formula & symmetry & method & energy of formation [eV/atom] \\
\hline
monoclinic Au2AsS2 & No. 12 & r²SCAN+rVV10 & -0.1 \\
monoclinic CsTcH8 & No. 4 & r²SCAN & -0.1 \\